r2SCAN gives YAgS2 (space group C2) a mean electron effective mass of 0.51 m_e.

GAM predicts that MgCu2SiSe4 (space group I-42m) has a mean electron effective mass of 0.15 m_e.

mBEEF gives BaAsP2 (space group No. 2) a mean electron effective mass of 0.48 m_e.

LDA predicts that a 2D form of gallium selenide GaSe2 (space group No. 2) (2L) has a mean electron effective mass of 0.27 m_e.